DFT results

With sX-LDA, we obtain for NiAs-type IrSn (P6_3/mmc) (at 12 GPa) a density of states within about 0.2 eV of the Fermi energy of 0.277 states/eV per atom and a ⟨v_F⟩ of 10.24 10⁵ m/s.
With r2SCAN+rVV10, we obtain for Pt2PdMn3 (P3m1) (remark: not the ground state) a density of states within about 0.2 eV of the Fermi energy of 0.647 states/eV per atom, a spin polarisation in the vicinity of the Fermi level of -44.01 % and a largest on-site spin moment of 4.085 Bohr magnetons.